DFT results

Within HSE06+D3, InSeCl (Pnnm) is found to have an atomic volume of 27.3 Å3/atom.
Within r2SCAN, CsZr4O4(AsO4)3 (P-42m) (temperature: 300) is found to have a lattice thermal conductivity along the most conductive direction at room temperature (BTE, r2SCAN) of 1.53 W/(m·K), an average LTC at room temperature excluding isotope scattering, from r2SCAN Boltzmann transport calculations of 1.53 W/(m·K), a relative weight of four-phonon processes in the scattering of heat-conducting phonons at room temperature (r2SCAN Boltzmann transport) of 24.8 %, a phonon mean free path at 50% cumulative lattice thermal conductivity at room temperature (BTE, r2SCAN) of 15.8 nm, an aa component of the lattice thermal conductivity tensor at room temperature (BTE with r2SCAN force constants) of 1.53 W/(m·K) and a b-axis lattice thermal conductivity at room temperature from the Boltzmann transport equation with r2SCAN of 1.53 W/(m·K).